DFT results

## CoAg2Al2 [I4mm], Ga substituting for Al (12-fold site), 1 in 10
TM results
remark: doubtful: it includes the strain energy of another functional's geometry
substitution energy: 0.10 eV

## famatinite-type Cu3AsSe4, W at the Cu position (site 2 of 2), substitution level 1/12
MACE-MPA-0 (machine-learned potential) results
substitution energy: 0.70 eV

## AuIn2 [Fm-3m], Cr substituting for Au, 1 in 8
r2SCAN results
substitution energy: 1.55 eV

## 4H(b)-TaSe2, Ga at the Ta position (site 2 of 2), substitution level 1/12
TM results
remark: doubtful: it includes the strain energy of another functional's geometry
substitution energy: 3.13 eV

## Y2PdGa [#11], Zn at the Pd position, substitution level 1/8
r2SCAN results
substitution energy: 1.09 eV

## fergusonite YNbO4, Mo at the Y position, substitution level 1/4
r2SCAN+rVV10 results
substitution energy: 7.37 eV

## rhombohedral LaAlO3 [R-3c], H substituting for O, 1 in 24
PBEsol results
substitution energy: 6.15 eV

## Ga3PAsSb [#4], Te at the Sb position, substitution level 1/8
r2SCAN+D3(BJ) results
remark: doubtful
substitution energy: 0.40 eV

## Ga4Al3N7 [Cm], Zn substituting for Ga (site 4 of 4), 1 in 8
r2SCAN results
substitution energy: 2.71 eV

## La3Ga4Cl [#140], Se at the Cl position, substitution level 1/4
optPBE-vdW results
remark: doubtful: it includes the strain energy of another functional's geometry
substitution energy: 0.00 eV

## Ca2Zn3Ga4Si [#21], Al at the Ga position (site 3 of 3), substitution level 1/12
HSE06 results
substitution energy: 0.26 eV

## WMoCrC3 [P-6], Ni substituting for Cr, 1 in 6
optB86b-vdW results
remark: doubtful: it includes the strain energy of another functional's geometry
substitution energy: 2.75 eV